Crystal, Symmetry, Theory, Density of states within about 0.4 eV of the Fermi energy [states/eV per atom], Spin polarisation near the Fermi level [%], Largest on-site spin moment [μ_B]
TaRu3Co2Al4, Amm2, DFT-PBEsol, 0.444, -0.73, 0.065